r2SCAN gives the (11-20) surface plane of cesium chromium telluride (CsCrTe2) (R-3m, #166) (slab thickness = 8.3 Å) a magnetization M of 0.75 μB per atom.
PBEsol gives the (11-20) surface plane of platinum nickel fluoride (PtNiF2) (R-3m, #166) (slab thickness = 4.2 Å) a magnetization M of 0.55 μB per atom.
r2SCAN+rVV10 predicts that rubidium ruthenium iodide (Rb2RuI6) (Fm-3m, #225) has a magnetization M of 0.22 μB per atom.
HSE06 predicts that Rb2TlFeO4 (I-4) (remark: not the ground state) has a magnetization M of 0.62 μB per atom.
PBEsol predicts that the (001) surface of Sc2FeC2 (C2/m) (10.8 Å film) has a magnetization M of 0.13 μB per atom.
rev-vdW-DF2 gives CuSiO3 (Pmma, #51) (remark: not the ground state) a magnetization M of 0.20 μB per atom.
r2SCAN predicts that the (001) surface plane of Mn5Ga6 intermetallic (Immm, #71) (slab thickness = 11.8 Å) has a magnetization M of 1.58 μB per atom.
GAM predicts that FeCo3Ni8 intermetallic (P-31m, #162) has a magnetization M of 1.14 μB per atom.
PBEsol gives the (101) surface of ThCr2Si2-type RbCo2Se2 (I4/mmm) (11.0 Å film) a magnetization M of 0.17 μB per atom.
PBEsol predicts that the (110) surface of Fe3Co2Pd (P4/mmm) (5.8 Å film) has a magnetization M of 2.07 μB per atom.
PBEsol+SOC gives U2N2Te (I4/mmm, #139) a magnetization M of 0.67 μB per atom.
rVV10 predicts that Pt2Ni (I4/mmm) has a magnetization M of 0.51 μB per atom.
PBEsol gives the (110) surface of NiWO4 (P2/c) (3.5 Å film) (remark: not the ground state) a magnetization M of 0.33 μB per atom.
r2SCAN+D3(BJ) predicts that a 2D form of vanadium tin sulfide (VSnS4) (C2/m, #12) (2 monolayers) has a magnetization M of 0.15 μB per atom.
r2SCAN gives the (111) surface of Cs2UBr6 (Fm-3m) (19.1 Å film) (remark: doubtful: the run may have ended in a false, metastable or unconverged electronic or spin state) a magnetization M of 0.00 μB per atom.
r2SCAN+SOC gives Sc3FeRu2Si3 (Amm2) a magnetization M of 0.05 μB per atom.
r2SCAN predicts that a (100) film of CaMg2Cu4 (about 13 Å thick (on the ordered crystal's own axes), with Co for the outermost Cu) has a magnetization M of 0.25 μB per atom.
r2SCAN gives the (110) surface plane of RhCo4Ga5 intermetallic (P4/mmm, #123) (slab thickness = 8.2 Å) (remark: doubtful) a magnetization M of 0.21 μB per atom.
r2SCAN gives the (100) surface plane of Fe2Pd8Al intermetallic (C2/m, #12) (slab thickness = 19.8 Å) a magnetization M of 0.76 μB per atom.
LDA predicts that the (110) surface plane of manganese rhodium antimonide (MnRhSb) (F-43m, #216) (slab thickness = 10.6 Å) has a magnetization M of 1.21 μB per atom.
HISS gives the (11-20) surface of BaVF6 (R-3m) (3.7 Å film) a magnetization M of 0.12 μB per atom.
HSE06 predicts that CoAg3Cu2 intermetallic (P3m1, #156) has a magnetization M of 0.32 μB per atom.
HISS predicts that the (11-20) surface of Co5Cu (P-6m2) (3.7 Å film) (remark: doubtful: the run may have ended in a false, metastable or unconverged electronic or spin state) has a magnetization M of 1.69 μB per atom.
r2SCAN predicts that the (101) surface of Pd5Ni (P4/mmm) (7.9 Å film) has a magnetization M of 0.51 μB per atom.
r2SCAN predicts that the (10-10) surface plane of Sc2Fe3Cu intermetallic (P6_3/mmc, #194) (slab thickness = 4.2 Å) has a magnetization M of 1.13 μB per atom.
LDA gives the (11-20) surface plane of AlB2-type CrB2 (slab thickness = 4.4 Å) a magnetization M of 0.07 μB per atom.
r2SCAN predicts that VCrMoMn3 intermetallic (I4/mmm, #139) (remark: doubtful) has a magnetization M of 1.42 μB per atom.
r2SCAN gives the (110) surface plane of Ti3VCo4 intermetallic (P4/mmm, #123) (slab thickness = 4.1 Å) (remark: doubtful) a magnetization M of 0.07 μB per atom.
BEEF-vdW predicts that the (11-20) surface plane of Ba2RhNi intermetallic (R3m, #160) (slab thickness = 6.4 Å) (remark: doubtful) has a magnetization M of 0.10 μB per atom.
PBEsol predicts that the (110) surface plane of MoMnFeAl intermetallic (F-43m, #216) (slab thickness = 8.2 Å) has a magnetization M of 0.49 μB per atom.
r2SCAN+rVV10 gives the (101) surface of Mn3Fe4 (I4/mmm) (8.2 Å film) (remark: doubtful: the cells may differ in a second way, such as a distortion that only some of them made, so their differences needn't come from the stated change) a magnetization M of 3.27 μB per atom.
r2SCAN gives the (010) surface plane of IrCoNiAl3 intermetallic (Amm2, #38) (slab thickness = 4.1 Å) a magnetization M of 0.25 μB per atom.